{"formula": "ScNbNi6", "sg": "P63/mmc", "case": "(0001) surface", "xc": "RPBE", "remark": "on the ScNi3 side of (0001), O next to Sc, H to Ni", "energy of H2O's fragments side by side in RPBE [eV]": -1.01}
{"formula": "Hf5Al3C", "sg": "P63/mcm", "case": "(10-10) surface", "xc": "RPBE", "remark": "on (10−10), next to Al and Hf", "energy of H2O's fragments side by side in RPBE [eV]": -1.99}